First-principles data

Within ωB97M-V/SMD//B3LYP-D4, the second intermediate in the aqueous cleavage of the In-O bond of In(OH)2(H2O)-OZn(OH)(H2O)2 (a cluster model of an oxide of In, Ga, Zn or Sn, such as IGZO or ITO) by F⁻ (3 further explicit waters, etchant at 1 mol/L, a path on which the metal first binds the new group; at this point: with the bond whole and a new group other than water on the metal) is found to have a In-O Wiberg bond order (bond to the leaving group) of 0.18, an intrinsic atomic orbital charge on the central In of 1.55 e, an intrinsic atomic orbital charge on the leaving O of -0.81 e and a In-F Wiberg bond order (new bond) of 0.40. Within ωB97M-V/SMD//B3LYP-D4, TS2 for cleavage of the In–O bond of the In2O3 model cluster In(OH)2(H2O)-OIn(OH)2(H2O) by HF in water (3 further explicit waters, etchant at 1 mol/L, a path on which the metal first binds the new group; at this point: In-O breaks) is found to have a In-O Wiberg bond order (bond to the leaving group) of 0.07.